crystal & case & theory & remark & NQCC C_Q for ¹⁷O [MHz] \\
\hline
amorphous InGaZnO4 & O atom (bonded to 1 Ga and 2 Zn; 3.19 Å from the defect) at an O vacancy holding one H (charge +1; as H on metal; the missing O was bonded to 1 In, 1 Ga and 1 Zn; nearest metals Ga at 2.0 Å, Zn at 2.0 Å, In at 2.5 Å, Zn at 3.2 Å and In at 3.4 Å) & HSE06 on r2SCAN geometries & such values missed their lab check; a learned potential made the glass & 5.62 \\